Computed values

crystal & space group & method & states at Fermi level with spin-orbit coupling [per eV per atom] \\
\hline
monoclinic Ag1 Au2 Ba8 Pt1 & P2/m, no. 10 & r2SCAN & 0.78 \\